Computed values

With r2SCAN, we obtain for TlRbSb2Te4 [R-3m] a high-frequency dielectric constant ε∞ of 16.95.
With DD-r2SCANH with spin-orbit coupling, we obtain for Ba2MgTeO6 [Fm-3m] a theoretical bandgap energy of 5.38 eV.
Calculations on NbRbSeS2 [Cmc21] with r2SCAN yield a theoretical min. direct gap of 0.31 eV.
With r2SCAN+rVV10, we obtain for NaF [P42/mcm] a lowest optical phonon frequency at Γ of 53 cm^-1 and a highest phonon frequency at Γ with the non-analytical term correction of 429 cm^-1.
Calculations on BiSnAu [F-43m] with r2SCAN yield a V/N of 27.2 A^3/atom.
Calculations on TlNbTiC [P-6m2] with PBEsol yield a formation energy per atom of -0.55 eV atom⁻¹.
Calculations on NiMo5Ge2 [I4/mcm] with r2SCAN yield a calculated density of 9.77 g/cc, a formation energy ΔEcp relative to the most competing phases of 88 meV atom⁻¹, a crystal binding energy relative to isolated atoms of 5.15 eV atom⁻¹ and a D(EF) of 0.68 per eV per atom.
With r2SCAN, we obtain for PtMnLa2O6 [R-3] an electron DOS mass of 3.70 m₀, an electron effective mass in the lightest direction of 1.53 m₀, an electron effective mass in the heaviest direction of 1.61 m₀, a vertical energy gap from the conduction band edge to the next band up of 0.61 eV, a m*_DOS,h of 5.03 m₀ and a smallest principal effective mass of holes of 2.83 m₀.
Calculations on TlKC4 [Immm] with r2SCAN+rVV10 yield a transparency bandwidth above the lowest plasmon energy of 0.00 eV, a bandwidth of hyperbolic dispersion of 1.83 eV, a chroma of 13, a lightness index L* of 87, an a* (CIE 1976 L*a*b*) of -6 and a yellowness (b*) of 12.
Calculations on Ni2RhCdN [P4/mmm] with r2SCAN yield a net magnetic moment μ of 0.00 Bohr magnetons per atom.
Calculations on SrIn2Sn2 [C2/m] with r2SCAN yield a calculated density of 6.28 g/cc, a formation energy ΔEcp relative to the most competing phases of 107 meV atom⁻¹, a crystal binding energy relative to isolated atoms of 2.90 eV atom⁻¹ and a D(EF) of 0.43 per eV per atom.
Calculations on Zr2Te3I [P3m1] with rev-vdW-DF2 yield a formation energy per atom of -0.89 eV atom⁻¹.